## ordered MoSe0.75Te1.25 (space group P3m1, trigonal)
rev-vdW-DF2 results
calculated Eg^dir: 0.825 eV